DFT-PBEsol run on RuCo3Ni2 [P3m1, No. 156] finished: atomic volume = 11.0 Å3/atom